DFT results

With SCAN, we obtain for the (010) face of CaSr$_2$P$_4$ (No. 43) (8.6 Å thick film) an electron affinity of 2.01 eV.

Calculations on the (010) face of Al$_2$InSb$_3$ (No. 44) (20.0 Å thick film) with DFT (LDA) yield an electron affinity of 4.10 eV.

Calculations on the (11$\bar{2}$0) face of Au$_2$Sr$_2$PAs (No. 187) (8.8 Å thick film) with optB88-vdW yield an electron affinity of 3.53 eV.

With DFT (PBEsol), we obtain for the (11-20) surface of CsBiSTe (R3m) (8.7 Å film) an electron affinity of 2.53 eV.

Calculations on the point defect Hg$_{\mathrm{Cd}}$ in a sheet of cadmium diiodide (1 out of 16) with hybrid DFT (HSE06) yield an electron affinity of 4.12 eV.

With SCAN+rVV10, we obtain for the (110) face of SnSTe (No. 74) (11.1 Å thick film) an electron affinity of 5.39 eV.

With DFT (LDA), we obtain for a two-dimensional crystal of ordered GeS$_{0.5}$Te$_{0.5}$ (No. 26) (number of layers: 2) (remark: doubtful) an electron affinity of 3.79 eV.

Calculations on a two-dimensional crystal of ordered In$_{0.5}$Ga$_{0.5}$Se (No. 12) (number of layers: 1) with HSE12 yield an electron affinity of 3.73 eV.

With SCAN, we obtain for the (11$\bar{2}$0) face of CdTlSbCl$_6$ (No. 149) (6.8 Å thick film) an electron affinity of 3.51 eV.

With vdW-DF3-opt2, we obtain for the (010) surface of ZrTiTe3 (P21/m) (7.6 Å film) an electron affinity of 4.73 eV.

Calculations on the (001) face of CdCa$_2$O$_3$ (No. 71) (20.0 Å thick film) with OFR2 yield an electron affinity of 1.82 eV.

Calculations on the (010) face of Bi$_2$ScS$_4$Cl (No. 12) (7.8 Å thick film) with DFT (PBEsol) yield an electron affinity of 4.45 eV.

With hybrid DFT (HSE06), we obtain for the (11$\bar{2}$0) face of Zn$_2$Hg$_2$CdS$_5$ (No. 160) (6.0 Å thick film) an electron affinity of 3.97 eV.

Calculations on the (11$\bar{2}$0) face of AlInAsSb (No. 160) (10.8 Å thick film) with DFT (r2SCAN) yield an electron affinity of 4.09 eV.

With PBEsol+D3, we obtain for the (10$\bar{1}$1) face of Zn$_2$MgN$_2$ (No. 164) (10.2 Å thick film) an electron affinity of 3.27 eV.

With HSE06+D3(BJ), we obtain for a two-dimensional crystal of PtSn$_2$VS$_8$ (No. 8) (number of layers: 1) (remark: doubtful: this k-mesh is coarse for a metal) an electron affinity of 5.15 eV.

With HSEsol, we obtain for the (11$\bar{2}$0) face of Al$_2$In$_3$P$_3$Sb$_2$ (No. 160) (6.3 Å thick film) an electron affinity of 4.56 eV.

With DFT (PBEsol), we obtain for the (11-20) surface of NaGeP (P63mc) (5.4 Å film) an electron affinity of 3.00 eV.

Calculations on the (101) face of MgBaAsH (No. 129) (11.9 Å thick film) with DFT (LDA) yield an electron affinity of 3.59 eV.

With DFT (PBEsol), we obtain for the (010) surface of Bi2Te2Se (P21/m) (4.3 Å film) an electron affinity of 4.50 eV.

With MS0, we obtain for the (100) surface of Mg2Cd2HgTe5 (Imm2) (9.2 Å film) an electron affinity of 3.66 eV.

With hybrid DFT (HSE06), we obtain for the (100) face of In$_3$P$_2$As (No. 5) (12.6 Å thick film) an electron affinity of 3.89 eV.

With hybrid DFT (HSE06), we obtain for the (110) surface of Ag2PdSnF8 (P-1) (7.5 Å film) an electron affinity of 4.85 eV.

With DFT (r2SCAN), we obtain for the (11$\bar{2}$0) face of SnHgSr (No. 186) (4.9 Å thick film) an electron affinity of 3.02 eV.